Formula & Symmetry & Method & Result & expt. \\
\hline
orthorhombic GeS4Sr2 & Ama2 & r²SCAN & D_calc 3.44 g/cm^3; signed distance to the hull of all other phases (positive above) -45 meV atom⁻¹; cohesive energy 4.39 eV/atom & GeS4Sr2 (monoclinic, P21/m): density = 3.56 g/cm³ (calculated from X-ray cell) \\
monoclinic Cu2ZrTe3 (copper zirconium telluride) & C2/m & r2SCAN+rVV10 & E_surf for the lowest-energy termination of the most easily formed face 0.33 J/m^2 & - \\